Calculated properties

2H-SeZn (11-20) surface, 6.0 Å thick layer by HSE06@PBE -> ionization potential 6.6 eV [lab value: SeZn (phase not stated): ionisation energy 6.82 eV (photothreshold)]
α-Cl2Mg, nanosheet, 1 layer thick by r2SCAN meta-GGA -> ionization potential 8.6 eV
trigonal C3Ge2Si4Sn (11-20) surface (No. 156), 3.5 Å thick layer by PBE+D3(BJ) -> ionization potential 5.0 eV
ZB AsGa (110) surface, 8.1 Å thick layer by DFT (PBE) -> ionization potential 5.0 eV [lab value: ionisation energy 5.5 eV (zinc blende, single crystal, (110) face, cleaved in UHV)]
trigonal CdGeN2 (11-20) surface (No. 156), 4.9 Å thick layer by PW91 -> ionization potential 5.2 eV
tetragonal AlO4P (100) surface (No. 82), 5.1 Å thick layer by DFT (PBE) -> ionization potential 8.4 eV
monoclinic As2Te3 (No. 12), nanosheet, 2-layer-thick film by PBE+D3(BJ) -> ionization potential 4.7 eV
Ga2AlP2As (P3m1), (11-20) surface, 5.9 Å film by PBE0@PBE -> ionization potential 6.2 eV
trigonal GaInPSb (11-20) surface (No. 156), 6.4 Å thick layer by r2SCAN meta-GGA -> ionization potential 5.1 eV
trigonal MoSSe (No. 164), nanosheet, 2-layer-thick film by DFT (PBEsol) -> ionization potential 4.6 eV
rock-salt BrLi (001) surface (No. 225), 16.2 Å thick layer by DFT-LDA -> ionization potential 6.7 eV
sinoite (N2OSi2), (010) surface plane, 11.0 Å thick layer by DFT (PBE) -> ionization potential 6.6 eV